phosphorus on the germanium site near the GeO2/germanium(001) interface, z = 3.6 Å into Ge, with z = 0 at interface 1
functional: r2SCAN
remark: one site in one model; shallow levels aren't counted
stable charge across the gap of Ge: 1 e